Calculated properties

r²SCAN+rVV10 shifted to the HSE06 gap gives CsSrPSe4 in P21/m a refractive index extrapolated to infinite wavelength of 2.19, an ε_∞ of 4.81, a refractive index at a wavelength of 589 nm of 2.31, an optical birefringence (λ → ∞) of 0.076, an optical birefringence at 589 nm of 0.103 and an E_onset (direct absorption, α = 1/μm) of 2.96 eV.
r²SCAN+U+rVV10 shifted to the HSE06 gap gives Mn₂K₃Br₃Cl₄ in Immm, No. 71 a refractive index extrapolated to infinite wavelength of 1.74, an ε_∞ of 3.01, a refractive index at a wavelength of 589 nm of 1.77, an optical birefringence (λ → ∞) of 0.029, an optical birefringence at 589 nm of 0.034 and an Abbe number V_d of 32.
r²SCAN shifted to the HSE06 gap predicts that KNaAl2H8 in R-3m has a refractive index extrapolated to infinite wavelength of 1.64, an ε_∞ of 2.68, a refractive index at a wavelength of 589 nm of 1.67, an optical birefringence (λ → ∞) of 0.017, an optical birefringence at 589 nm of 0.019 and an Abbe number V_d of 29.
r²SCAN+rVV10 shifted to the HSE06 gap gives potassium barium arsenide (KBaAs) in P6₃/mmc, No. 194 a refractive index extrapolated to infinite wavelength of 2.74, an ε_∞ of 7.52, a refractive index at a wavelength of 589 nm of 3.32, an optical birefringence (λ → ∞) of 0.041, an optical birefringence at 589 nm of 0.426 and an E_onset (direct absorption, α = 1/μm) of 1.41 eV.
r²SCAN shifted to the HSE06 gap gives Na₂HTeSO₅F₃ in P2₁/c, No. 14 a refractive index extrapolated to infinite wavelength of 1.62, an ε_∞ of 2.62, a refractive index at a wavelength of 589 nm of 1.64, an optical birefringence (λ → ∞) of 0.078, an optical birefringence at 589 nm of 0.088 and an Abbe number V_d of 46.
r²SCAN+U+rVV10 shifted to the HSE06 gap predicts that Fe(N2H5)2(SO4)2 in P-1 has a refractive index extrapolated to infinite wavelength of 1.64, an ε_∞ of 2.70, a refractive index at a wavelength of 589 nm of 1.66, an optical birefringence (λ → ∞) of 0.018, an optical birefringence at 589 nm of 0.019 and an Abbe number V_d of 66.
r²SCAN shifted to the HSE06 gap gives YSrBaSbO₆ in F-43m, No. 216 a refractive index extrapolated to infinite wavelength of 1.90, an ε_∞ of 3.60, a refractive index at a wavelength of 589 nm of 1.93, an Abbe number V_d of 47, an E_onset (direct absorption, α = 1/μm) of 6.29 eV and a computed absorption threshold measured from the band-gap energy of 0.67 eV.
r²SCAN+rVV10 shifted to the HSE06 gap gives C₂H₃InO₅ in I-42d, No. 122 a refractive index extrapolated to infinite wavelength of 1.63, an ε_∞ of 2.65, a refractive index at a wavelength of 589 nm of 1.64, an optical birefringence (λ → ∞) of 0.068, an optical birefringence at 589 nm of 0.072 and an Abbe number V_d of 52.
r²SCAN shifted to the HSE06 gap gives KHoP4O12 in C2/c a refractive index extrapolated to infinite wavelength of 1.61, an ε_∞ of 2.59, a refractive index at a wavelength of 589 nm of 1.62, an optical birefringence (λ → ∞) of 0.027, an optical birefringence at 589 nm of 0.028 and an Abbe number V_d of 81.
r²SCAN+rVV10 shifted to the HSE06 gap gives thallium thorium chloride (Tl₃ThCl₇) in Cm, No. 8 a refractive index extrapolated to infinite wavelength of 1.96, an ε_∞ of 3.85, a refractive index at a wavelength of 589 nm of 2.02, an optical birefringence (λ → ∞) of 0.024, an optical birefringence at 589 nm of 0.027 and an Abbe number V_d of 25.
r²SCAN+rVV10 shifted to the HSE06 gap predicts that GaBa₂AsTe₅ in Pnma, No. 62 has a refractive index extrapolated to infinite wavelength of 2.97, an ε_∞ of 8.82, a refractive index at a wavelength of 589 nm of 3.70, an optical birefringence (λ → ∞) of 0.107, an optical birefringence at 589 nm of 0.599 and an E_onset (direct absorption, α = 1/μm) of 1.82 eV.
r²SCAN shifted to the HSE06 gap gives potassium magnesium orthovanadate (KMgVO₄) in R-3, No. 148 a refractive index extrapolated to infinite wavelength of 1.77, an ε_∞ of 3.13, a refractive index at a wavelength of 589 nm of 1.81, an optical birefringence (λ → ∞) of 0.039, an optical birefringence at 589 nm of 0.043 and an Abbe number V_d of 30.
r²SCAN+rVV10 shifted to the HSE06 gap gives cesium bismuth copper bromide (CsBiCuBr₆) in P1, No. 1 a refractive index extrapolated to infinite wavelength of 2.16, an ε_∞ of 4.68, a refractive index at a wavelength of 589 nm of 2.21, an optical birefringence (λ → ∞) of 0.329, an optical birefringence at 589 nm of 0.480 and an E_onset (direct absorption, α = 1/μm) of 1.74 eV.
r²SCAN shifted to the HSE06 gap gives strontium silver tin fluoride (SrAg₂SnF₈) in P2/m, No. 10 a refractive index extrapolated to infinite wavelength of 1.56, an ε_∞ of 2.42, a refractive index at a wavelength of 589 nm of 1.57, an optical birefringence (λ → ∞) of 0.016, an optical birefringence at 589 nm of 0.015 and an Abbe number V_d of 51.
r²SCAN+rVV10 shifted to the HSE06 gap predicts that strontium bismuth copper telluride (SrBiCuTe₃) in P2₁/m, No. 11 has a refractive index extrapolated to infinite wavelength of 3.34, an ε_∞ of 11.2, a refractive index at a wavelength of 589 nm of 4.18, an optical birefringence (λ → ∞) of 0.125, an optical birefringence at 589 nm of 0.443 and an E_onset (direct absorption, α = 1/μm) of 1.83 eV.
r²SCAN+rVV10 shifted to the HSE06 gap predicts that C₁₇H₁₃ClN₂O in P-1, No. 2 has a refractive index extrapolated to infinite wavelength of 1.85, an ε_∞ of 3.43, a refractive index at a wavelength of 589 nm of 1.94, an optical birefringence (λ → ∞) of 0.366, an optical birefringence at 589 nm of 0.426 and an Abbe number V_d of 12.
r²SCAN+rVV10 shifted to the HSE06 gap gives Ba4As2Se in Fd-3m a refractive index extrapolated to infinite wavelength of 2.34, an ε_∞ of 5.49, a refractive index at a wavelength of 589 nm of 2.72, an E_onset (direct absorption, α = 1/μm) of 2.27 eV, a computed absorption threshold measured from the band-gap energy of 0.61 eV and an E_onset (direct absorption, α = 10/μm) of 2.54 eV.
r²SCAN+rVV10 shifted to the HSE06 gap gives barium samarium indium selenide (Ba₂SmInSe₅) in Cmc2₁, No. 36 a refractive index extrapolated to infinite wavelength of 2.49, an ε_∞ of 6.19, a refractive index at a wavelength of 589 nm of 2.76, an optical birefringence (λ → ∞) of 0.070, an optical birefringence at 589 nm of 0.137 and an E_onset (direct absorption, α = 1/μm) of 2.12 eV.
r²SCAN+rVV10 shifted to the HSE06 gap gives zinc protactinium bromide (Zn₂PaBr₈) in C2/m, No. 12 a refractive index extrapolated to infinite wavelength of 1.74, an ε_∞ of 3.03, a refractive index at a wavelength of 589 nm of 1.77, an optical birefringence (λ → ∞) of 0.070, an optical birefringence at 589 nm of 0.076 and an Abbe number V_d of 37.
r²SCAN+U shifted to the HSE06 gap gives Ba3MnSn2O9 in P-3m1 a refractive index extrapolated to infinite wavelength of 2.23, an ε_∞ of 4.97, a refractive index at a wavelength of 589 nm of 2.38, an optical birefringence (λ → ∞) of 0.005, an optical birefringence at 589 nm of 0.019 and an E_onset (direct absorption, α = 1/μm) of 2.68 eV.
r²SCAN shifted to the HSE06 gap gives rubidium strontium copper fluoride (RbSrCuF₆) in Imma, No. 74 a refractive index extrapolated to infinite wavelength of 1.56, an ε_∞ of 2.42, a refractive index at a wavelength of 589 nm of 1.59, an optical birefringence (λ → ∞) of 0.022, an optical birefringence at 589 nm of 0.033 and an Abbe number V_d of 18.
r²SCAN+rVV10 shifted to the HSE06 gap gives lithium yttrium plutonium telluride (Li₂YPuTe₄) in P2/m, No. 10 a refractive index extrapolated to infinite wavelength of 2.76, an ε_∞ of 7.61, a refractive index at a wavelength of 589 nm of 3.07, an optical birefringence (λ → ∞) of 0.173, an optical birefringence at 589 nm of 0.367 and an E_onset (direct absorption, α = 1/μm) of 1.63 eV.
r²SCAN+U shifted to the HSE06 gap gives MnAt₂O₆ in P2₁, No. 4 a refractive index extrapolated to infinite wavelength of 2.34, an ε_∞ of 5.49, a refractive index at a wavelength of 589 nm of 2.51, an optical birefringence (λ → ∞) of 0.218, an optical birefringence at 589 nm of 0.284 and an E_onset (direct absorption, α = 1/μm) of 2.73 eV.
r²SCAN+rVV10 shifted to the HSE06 gap gives rubidium lanthanum oxide (Rb₅LaO₄) in Pmmn, No. 59 a refractive index extrapolated to infinite wavelength of 1.72, an ε_∞ of 2.95, a refractive index at a wavelength of 589 nm of 1.76, an optical birefringence (λ → ∞) of 0.021, an optical birefringence at 589 nm of 0.024 and an Abbe number V_d of 23.